We ran GGA-PBEsol on a (001)-oriented film of Sr$_{2}$VO$_{4}$ (~13 Å thick, outermost Sr replaced by Pb) and found that its magnetic moment is 0.1 μB/atom.

When a freestanding sheet of CdTiBrCl$_{5}$ is calculated with PET-OMat-S (machine-learned potential), the formation energy is -1.5 eV/atom.